* CrCl$_3$ (No. 221): PBEsol+DMFT (remark: not the ground state) largest persistent d-electron local moment in the paramagnet 3.002 Bohr magnetons, maximum short-time (τ = 0) d-shell moment 3.158 Bohr magnetons
* C$_{10}$H$_4$N$_2$S$_2$ (No. 2): r2SCAN+D3(BJ) lowest ω$_{opt}$(Γ) (< 0 if imaginary) 58.54 1/cm
* C$_{16}$H$_{24}$F$_4$CuN$_2$ (No. 5): optB86b-vdW+U maximum atom-resolved spin moment 0.758 Bohr magnetons
* MoZrSi$_2$C$_4$ (No. 156), P3m1 order with 30% unlike pairs: r2SCAN density 4.873 g/cm3, mean nearest-neighbour (NN) spacing 1.947 Å, cell length a 3.218 Å, cell length c 22.15 Å